WAg2S4 [I-42m] | DFT (PBEsol) | theoretical bandgap energy: 1.27 eV
GdPd2In [Immm] | r2SCAN meta-GGA | theoretical bandgap energy: 0.00 eV
Ni3Sc2Y [P4/mmm] | DFT (PBEsol) | lowest zone-centre optic mode frequency (negative when imaginary): 83.58 cm-1 | phonon-induced electrical resistivity parallel to the basal plane at 300 K: 11.55 μΩ-cm | ρ_ph(300 K) along c: 15.31 μΩ-cm | λ_ep: 0.332 | electron mean free path at 300 K: 6.797 nm
NaKTa2S4 [P-3m1] | PET-MAD-S 1.6 (machine-learned potential) | lowest zone-centre optic mode frequency (negative when imaginary): 42.19 cm-1 | directionally averaged lattice thermal conductivity κ_L at 300 K: 12.32 W/(m·K) | in-plane (⊥ c) lattice thermal conductivity at 300 K: 16.66 W/(m·K) | lattice contribution to the c-axis thermal conductivity at 300 K: 3.653 W/(m·K) | isotopically pure lattice thermal conductivity κ_pure at 300 K, averaged over x, y and z: 12.42 W/(m·K)
BiSn4Mg2As3 [Cm] | DFT (PBEsol) | heat of formation: -0.10 eV/atom
Bi2AuHgAs2 [Pm] | PET-OMat-S (machine-learned potential) (remark: doubtful: this method may have relaxed the cell to another structure than the given one; without LO-TO splitting) | highest optical phonon frequency at Γ: 159 cm-1
Al6SbAs5 [Cm] | PET-MAD-S 1.6 (machine-learned potential) | G_H: 33.97 GPa | E_VRH: 86.50 GPa | isotropic Poisson ratio (VRH): 0.273 | empirically estimated Vickers hardness: 5.129 GPa | longitudinal wave speed c_L in a polycrystal: 5.432 km/s | isotropic aggregate V_S: 3.034 km/s
ZnLiNaSiSe4 [Pc] | PET-OMat-S (machine-learned potential) | volume: 25.6 Å3/atom